[DFT-r2SCAN] Ag6SiO4(SO4) (I4_1/amd, No. 141): computed smallest direct gap = 0.09 eV
[r2SCAN+rVV10] MnSnS4 (P2/m): computed smallest direct gap = 0.95 eV, computed band gap including spin-orbit coupling = 0.67 eV
[DFT-r2SCAN] Ag2BiSbS4 (Imma, No. 74): computed smallest direct gap = 1.52 eV, computed band gap including spin-orbit coupling = 0.45 eV
[r2SCAN+rVV10] Ag2Ti2P2S11 (Pnma): computed smallest direct gap = 0.83 eV
[r2SCAN+rVV10] C6H8BaN6O8 (P-1): computed smallest direct gap = 5.04 eV
[DFT-r2SCAN] calcium metaniobate (C2/m, No. 12): computed smallest direct gap = 4.18 eV
[r2SCAN+rVV10] AsSeBr (P2_1/m, No. 11): computed smallest direct gap = 1.27 eV
[r2SCAN+U+rVV10] CaMn3Cl8 (R-3m, No. 166): computed smallest direct gap = 4.14 eV